Simulation summary

YFeSi in No. 129
functional: PBEsol+DMFT at 600 K with a fixed double counting, paramagnetic
DMFT gap in the paramagnetic phase: 0.0 eV
DMFT mass renormalization: 2.65
DMFT Sommerfeld coefficient per mole of formula units: 30.2 mJ/(mol K²)
largest equal-time local moment along one axis in DMFT: 2.17 Bohr magnetons
maximum persistent local magnetic moment along one axis in the paramagnetic state (DMFT): 1.41 Bohr magnetons